First-principles data

Formula & Case & Functional & Remark & Result \\
\hline
bilayer of BiTeBr (Te-Bi-Br from the bottom) in AbC AcB stacking & stacking order: bottom → top, anions: uppercase & optB86b-vdW & not checked against measurements & electrostatic potential step Δφ across the slab (vacuum above minus below) -1538.9 mV; frequency of the shearing vibration between rigid layers 11.8 cm-1; rigid-layer compressional mode frequency 22.2 cm-1 \\
bilayer of MoSiGeN4 (N-Ge-N-Mo-N-Si-N from the bottom) on MoSi2N4 in AbBcBbA BcCaCcB stacking & sites labeled bottom to top, uppercase for anions and lowercase for cations, strained to the same lattice parameter & HSE06-D3(BJ) on r2SCAN+rVV10 geometries & not checked against measurements & electrostatic potential step Δφ across the slab (vacuum above minus below) 724.3 mV \\